We ran r2SCAN meta-GGA on Sr₂CrPt₄Ge₃ in P-4m2 and found that its magnitude of e²qQ/h at the Cr site is 2.04 MHz and its highest pure quadrupole resonance frequency of chromium is 1.02 MHz.
When BaHfSe₂S in P4/mmm is calculated with r2SCAN+rVV10, the magnitude of e²qQ/h at the S site is 0.781 MHz and the highest pure quadrupole resonance frequency of sulfur is 0.391 MHz.